Simulation summary

crystal & space group & case & theory & remark & result \\
\hline
MnCu4In & P6_3mc & (10-10) surface, 8.4-Å-thick slab & r2SCAN & doubtful: the result may have an error that comes from the set-up or the analysis & largest spin moment on one atom 4.335 μB \\
MnGeCl4 & C2/m & ultrathin sheet, 2-layer slab & r2SCAN+rVV10 & - & mean distance to the nearest neighbour 2.560 Å; height between the outermost atoms 8.698 Å; mean spacing of the layers 5.816 Å \\
Ca2Au6Sb & P-3m1 & (10-10) surface, 5.5-Å-thick slab & r2SCAN & doubtful & density of states within about 0.2 eV of the Fermi level 0.397 states/eV per atom \\
Fe2Co3Pt5 & P4/mmm & - & r2SCAN & - & formation energy -0.23 eV/atom \\
Ga2TaSbO8 & Cmmm & point defect V_Ga⁰, 24-atom host supercell & mBJ & - & net spin moment of the cell 3 μB; largest spin moment on one atom 0.794 μB \\
Re2WNi12 & I4/m & - & HSE06 & - & calculated band gap 0.00 eV \\
Mg3RhPd2Ga3 & P-62m & point defect Rh_Ga⁰, 27-atom host supercell & MS0 & - & density of states within about 0.4 eV of the Fermi level 0.428 states/eV per atom \\
Ba6Mg7 & R-3m & point defect V_Ba⁰ (15-fold site), 26-atom host supercell & PBEsol & - & density of states within about 0.4 eV of the Fermi level 1.047 states/eV per atom \\
Hf3Zr6N & Cmc2_1 & point defect C_N, on 1 of 4 sublattice sites & HSE06 & doubtful: it includes the strain energy of another functional's geometry & substitution energy 2.12 eV \\
PuPd2Si2 & I4/mmm & - & r2SCAN & not the ground state & density of states within about 0.2 eV of the Fermi level 1.053 states/eV per atom; spin polarisation near the Fermi level 45.44 %; largest spin moment on one atom 4.991 μB \\
Sc6Sb3AsSe2 & C2/m & (010) surface, 11.8 Å film & r2SCAN & - & density of states within about 0.2 eV of the Fermi level 0.504 states/eV per atom \\
SrS3 & Aea2 & (100) surface, 10.1-Å-thick slab & HISS & - & calculated band gap 2.58 eV \\